Computed values

tetragonal barium hafnium sulfide (Ba2HfS4) (I4/mmm, #139), (100)-plane biaxial strain: -1.5% | DFT-PBE (remark: doubtful) | shortest distance from Ba to its first shell of neighbours: 3.025 Å